We ran r²SCAN on a (110)-oriented surface of tetragonal Zr2Sb [#139] (terminated by half a plane of Zr, with ZrSb beneath) and found that its work function is 3.68 eV. We ran r²SCAN on a (111)-oriented surface of CsCl-type LaCd [#221] (La-terminated, with Cd beneath) and found that its work function is 2.39 eV. We ran r²SCAN on a (10-10)-oriented surface of hexagonal PrCuPb [#194] (terminated by half a plane of Pr, with CuPb beneath) and found that its work function is 2.24 eV. We ran r²SCAN on the (110) surface of Ca2Ni3 [Cmce] (ending in CaNi over CaNi) and found that its work function is 2.93 eV. When a (10-11)-oriented surface of rhombohedral YZrAs2 [#166] (terminated by half a plane of Y, with As beneath) is calculated with r²SCAN, the work function is 2.60 eV. When a (001)-oriented surface of tetragonal YCr4C4 [#87] (YCr4C4-terminated, with YCr4C4 beneath) is calculated with r²SCAN, the work function is 3.83 eV. When Mo2N (phase not stated) is measured, the work function is 5.33 eV. When the (010) surface of Mo2N [Pbcn] (ending in N over 2 Mo) is calculated with r²SCAN, the work function is 4.24 eV. When a (100)-oriented surface of tetragonal Pd5GaAs [#123] (Pd2Ga-terminated, with Pd3As beneath) is calculated with r²SCAN, the work function is 4.32 eV. Measurements on ScB2 (P6/mmm) find a work function of 2.9 eV (298 K). We ran r²SCAN on a (10-10)-oriented surface of AlB2-type ScB2 [#191] (B-terminated, with B beneath) and found that its work function is 4.82 eV. We ran r²SCAN on a (101)-oriented surface of tetragonal CaCo2P2 [#139] (P-terminated, with Co beneath) and found that its work function is 4.78 eV. When the (10-11) surface of Y2Mg17 [R-3m] (ending in Mg over 2 Mg, Y, 2 Mg, Mg and Mg) is calculated with r²SCAN, the work function is 3.66 eV. We ran r²SCAN on a (001)-oriented surface of tetragonal Sc4GeS3 [#139] (Sc2GeS-terminated, with Sc2S2 beneath) and found that its work function is 3.80 eV.